Simulation summary

r2SCAN on HSE06 geometries gives the point defect Mn_Ga in β-Ga2O3 (charge -1, spin 5/2, on the Ga site with 6 O at a mean 2.00 Å, about Cs symmetry, nucleus: Mn with 6 O at 2.06 to 2.25 Å, part of the defect and with the most spin) (remark: not checked against measurements) a manganese-55 quadrupolar coupling constant of 25.0 MHz.
r2SCAN on HSE06 geometries predicts that the point defect Mn_Zr in monoclinic ZrO2 (charge +2, spin 1/2, about C1 symmetry, nucleus: Mn with 6 O at 1.84 to 2.00 Å, part of the defect and with the most spin) (remark: not checked against measurements; the ground state is unsure; may be spin-contaminated) has a manganese-55 quadrupolar coupling constant of 23.9 MHz.
r2SCAN on HSE06 geometries predicts that the point defect Mn_Si in 3C-SiC (3C polytype, charge +1, spin 1, about Td symmetry, nucleus: Mn with 4 C at 1.92 Å, part of the defect and with the most spin) (remark: not checked against measurements; may be spin-contaminated) has a manganese-55 quadrupolar coupling constant of 0.00 MHz.
PBEsol on HSE06 geometries predicts that B on Ga's site next to Mn on Ga's site in wurtzite GaN [P63mc] (charge +1, spin 3/2, about C1 symmetry, nucleus: Mn with 4 N at 1.87 to 1.94 Å, part of the defect and with the most spin) (remark: not checked against measurements) has a manganese-55 quadrupolar coupling constant of -71.5 MHz.